Computed values

Crystal; Case; Functional; Remark; Areal density of contacts from the film's O to the electrode's Ru [per nm²]; Shortest length of contacts from the film's O to the electrode's Ru [Å]; Mean length of contacts from the film's O to the electrode's Ru [Å]; Areal density of contacts from the film's Zr to the electrode's O [per nm²]; Shortest length of contacts from the film's Zr to the electrode's O [Å]; Mean length of contacts from the film's Zr to the electrode's O [Å]
O-terminated RuO2(100) / Hf0.5Zr0.5O2 (001) (monoclinic, space group P21/c) / O-terminated RuO2(100) capacitor with shorted electrodes; 8 cation planes thick, ordered alloy, clamped to the polar phase's lattice, twofold axis a along the polar phase's long axis, rutile RuO2 strained to fit the film, abrupt single-domain model, at the narrower of its two interfaces; r2SCAN+rVV10; "not checked against measurements; the film reconstructed here"; 6.3; 1.89; 1.99; 5.0; 2.09; 2.37